Calculated properties

Au-Zn-Ga compound AuZnGa2 (Cmcm) by hybrid DFT (HSE06) → average volume per atom 18 Å^3/atom
Ba-Ca-Cd-Au compound Ba3Ca3CdAu4 (Cm) by PET-MAD-S 1.6 (machine-learned potential) → polycrystalline shear modulus in the Voigt-Reuss-Hill approximation 13.88 GPa, Young's modulus (Voigt–Reuss–Hill average) 36.70 GPa, polycrystalline Poisson's ratio ν (Hill average) 0.322, longitudinal wave velocity of the polycrystalline aggregate 2.763 km/s, speed of sound (shear waves, polycrystal) 1.417 km/s, Debye temperature derived from elastic moduli 150.0 K
Ta-Rh compound TaRh3 (P6_3/mmc) by TM (remark: doubtful: it includes the strain energy of another functional's geometry) → ΔH_f -0.6 eV/atom
MgPd5Ga2 (I4/mmm) by PET-MAD-S 1.6 (machine-learned potential) → ΔH_f -0.6 eV/atom